[DFT (r2SCAN)] Nb2TiWC4 (P3m1, no. 156) (remark: doubtful: the cell is unstable against strain in DFT): incompressibility = 193 GPa
[DFT (r2SCAN)] ScPtCuAl (F-43m): incompressibility = 145 GPa
[PET-OMat-S (machine-learned potential)] La3Fe2Ge2 (Immm): incompressibility = 62 GPa
[PET-MAD-S 1.6 (machine-learned potential)] ZnHg2STe2 (P3m1, no. 156): incompressibility = 45 GPa
[DFT (PBEsol)] Cu2TiN2 (P-3m1, no. 164): incompressibility = 199 GPa
[PET-OMAD-S (machine-learned potential)] ordered ScTe0.5Se0.5 (P4/mmm, no. 123): incompressibility = 80 GPa
[MACE-MPA-0 (machine-learned potential)] WC-type MoC: incompressibility = 366 GPa
[rVV10] CO2 (P42/mnm, no. 136), at 4 gigapascals: incompressibility = 34 GPa; vs observed: CO2 (Pa-3) at ambient pressure: bulk modulus 6.35 GPa (150 K, adiabatic)